First-principles data

Within r2SCAN, of the electrons alone, at long wavelengths, Hf<sub>3</sub>SnO<sub>8</sub> in #2 is found to have a birefringence of 0.086 and a refractive index of 2.120.
ZrPdSb in #216 was studied in r²SCAN, where its density equals 8.16 g/cm³, its energy above competing phases equals 110 meV/atom, its cohesive energy equals 4.82 eV/atom and its states at Fermi level equals 0.66 per eV per atom.
Within r²SCAN, Ca<sub>2</sub>HfO<sub>4</sub> in #61 is found to have a shear modulus of 68 GPa and a Young's modulus of 175 GPa.
Within r2SCAN+rVV10, Cu2SiSe3 in Cc is found to have a shear modulus of 32 GPa and a Young's modulus of 83 GPa.